lithium gallium oxide (space group No. 26)
functional: r²SCAN+rVV10
density ρ: 4.29 g/cm3
energy above the convex hull of competing phases: 7 meV per atom
cohesive energy: 4.83 eV atom⁻¹
observed: LiGaO2 (orthorhombic, class 2mm, Pna21): density = 4.19 g/cm³

Te3 Tl5 (space group No. 140)
functional: r²SCAN+rVV10
density ρ: 9.19 g/cm3
energy above the convex hull of competing phases: -12 meV per atom
cohesive energy: 2.75 eV atom⁻¹
total density of states (TDOS) at EF: 0.31 per eV per atom
observed: density = 9.29 g/cm³ (Cr5B3 type, X-ray density, X-ray diffraction)

ordered Hf0.5Zr0.5O2 (space group No. 65)
functional: r2SCAN
density ρ: 7.26 g/cm3
energy above the convex hull of competing phases: 52 meV per atom
cohesive energy: 7.62 eV atom⁻¹

La3 Sb1 Te3 (space group No. 198)
functional: r²SCAN+rVV10
density ρ: 6.79 g/cm3
energy above the convex hull of competing phases: -17 meV per atom
cohesive energy: 5.09 eV atom⁻¹

SnGe2O5 (space group Pbam)
functional: r2SCAN
density ρ: 6.14 g/cm3
energy above the convex hull of competing phases: 184 meV per atom
cohesive energy: 4.69 eV atom⁻¹

Cd1 S3 Sr2 (space group No. 164)
functional: r²SCAN+rVV10
density ρ: 4.33 g/cm3
energy above the convex hull of competing phases: 48 meV per atom
cohesive energy: 4.27 eV atom⁻¹

Bi1 O7 Re1 Zn1 (space group No. 147)
functional: r²SCAN+rVV10
density ρ: 6.66 g/cm3
energy above the convex hull of competing phases: 96 meV per atom
cohesive energy: 4.62 eV atom⁻¹

Cr1 Ga1 Mg1 O4 (space group No. 74)
functional: r2SCAN
density ρ: 4.81 g/cm3
energy above the convex hull of competing phases: 24 meV per atom
cohesive energy: 5.27 eV atom⁻¹

Sr1 Te4 Y2 (space group No. 166)
functional: r²SCAN+rVV10
density ρ: 5.22 g/cm3
energy above the convex hull of competing phases: 65 meV per atom
cohesive energy: 4.67 eV atom⁻¹

mercuric molybdate (space group No. 15)
functional: r²SCAN+D4
density ρ: 7.35 g/cm3
energy above the convex hull of competing phases: -66 meV per atom

Cu1 K1 Li1 O4 P1 (space group No. 145)
functional: r2SCAN
density ρ: 3.25 g/cm3
energy above the convex hull of competing phases: 102 meV per atom
cohesive energy: 4.68 eV atom⁻¹

Fe1 Ni1 O6 Ti2 (space group No. 1)
functional: r²SCAN+U
density ρ: 4.91 g/cm3
energy above the convex hull of competing phases: 5 meV per atom